1. Na2MgB4N4H20 in I41/a, electrons: HSE06+SOC peak thermoelectric power factor per relaxation time at 300 K 4.6 ×10¹⁰ W/(m K² s), peak thermoelectric power factor per relaxation time at 600 K 11 ×10¹⁰ W/(m K² s), peak thermoelectric power factor per relaxation time at 900 K 15 ×10¹⁰ W/(m K² s)
2. SrZn2As2 in P-3m1: r2SCAN nearest-neighbour bond length d(Zn–As) 2.54 Å, nearest-neighbour bond length d(Sr–As) 3.14 Å
3. Sc3GeN in P4/mbm: r2SCAN one-dimensional r.m.s. amplitude of vibration of scandium atoms at 0 K 0.046 Å, one-dimensional r.m.s. amplitude of vibration of germanium atoms at 0 K 0.044 Å, one-dimensional r.m.s. amplitude of vibration of nitrogen atoms at 0 K 0.054 Å
4. Bi₃O₄Cl in C2/c: r2SCAN electronic dielectric constant 4.97, ionic part of the relative permittivity 19.1, index of refraction (n) 2.23, birefringence magnitude 0.056, sub-gap reflectivity R 0.145, electronic polarizability volume 20.8 Å³ per formula unit
5. double perovskite Ba₂MnMoO₆ in Fm3̄m, 300 K: r²SCAN+U phonon frequency below which 50% of the heat is carried 76 1/cm, phonon frequency below which 90% of the heat is carried 210 1/cm
6. BaCoRhO₆ in P1: r²SCAN+U and HSE06 maximum thickness-shear electromechanical coupling coefficient k² 1.2 %, maximum e31,f of a clamped film 0.55 C m⁻², highest piezoelectric harvester figure of merit 1.7 GPa
7. Sr₃GeO₅ in P4/ncc, holes: HSE06+SOC Seebeck coefficient at 300 K and a carrier concentration of 1e+18 cm⁻³ 802 μV K⁻¹, Seebeck coefficient at 300 K and a carrier concentration of 1e+19 cm⁻³ 603 μV K⁻¹, Seebeck coefficient at 300 K and a carrier concentration of 1e+20 cm⁻³ 405 μV K⁻¹, Seebeck coefficient at 300 K and a carrier concentration of 1e+21 cm⁻³ 207 μV K⁻¹
8. Ag₂CuPS₄ in I4̄, electron transport: HSE06+SOC peak thermoelectric power factor per relaxation time at 300 K 6.2 ×10¹⁰ W/(m K² s), peak thermoelectric power factor per relaxation time at 600 K 21 ×10¹⁰ W/(m K² s), peak thermoelectric power factor per relaxation time at 900 K 38 ×10¹⁰ W/(m K² s)
9. Zn2GeO4 in R-3: r2SCAN specific heat cv at 298 K 0.491 J/g·K
10. L10 NiCu, 300 K: r2SCAN median mean free path of heat carriers 12 nm, thermal-conductivity-weighted median phonon group velocity 2.7 km s⁻¹, median phonon lifetime (heat-carrying modes) 3.8 ps
11. NiAlCrO₄ in P4₁, 300 K: r²SCAN+U lattice thermal conductivity along the a axis 8.7 W/(m·K), κph ∥ b 8.7 W/(m·K), κph ∥ c 10 W/(m·K)
12. ScMn2Si2 in I4/mmm: PBEsol plasma frequency per spin channel 2.1 eV, N(EF) per spin 0.22 per eV per atom, spin-resolved e–ph coupling parameter, either spin 0.24, λtr (each spin) 0.25
13. half-Heusler TmAuSn, holes: r²SCAN+SOC (remark: The undoped crystal's own electrons and holes change the coefficient by 10 μV/K or more up to 10²⁰ per cm³ at 300 K, up to 10²⁰ at 600 K and up to 10²⁰ at 900 K, and the second set's often at heavier doping and lower temperature too. Those values, of which some even have their sign reversed, hang on the overlap, and on giving electrons and holes the same relaxation time. r2SCAN can close a real gap. In the DFT code and without spin-orbit coupling, HSE06 gives these bands a gap of 0.19 eV) Seebeck coefficient at 600 K and a carrier concentration of 1e+18 cm⁻³ -37 μV K⁻¹, Seebeck coefficient at 600 K and a carrier concentration of 1e+19 cm⁻³ -30 μV K⁻¹, Seebeck coefficient at 600 K and a carrier concentration of 1e+20 cm⁻³ 35 μV K⁻¹, Seebeck coefficient at 600 K and a carrier concentration of 1e+21 cm⁻³ 46 μV K⁻¹
14. chalcopyrite CuAlTe₂: r²SCAN+SOC undoped electrical conductivity over relaxation time at 900 K 0.00063 ×10¹⁸ per Ω m s
15. Ag₂MgF₈ in P2₁/c, 600 K: r2SCAN lattice thermal conductivity along the a axis 1.6 W/(m·K), κph ∥ b 0.66 W/(m·K), κph ∥ c 1.4 W/(m·K)
16. Ca₂NBr in R3̄m: r2SCAN dimensionless Fröhlich coupling strength for electrons 1.91, electron polaron stabilization energy 95 meV, electron polaron effective mass 0.89 mₑ, average LO phonon energy 49 meV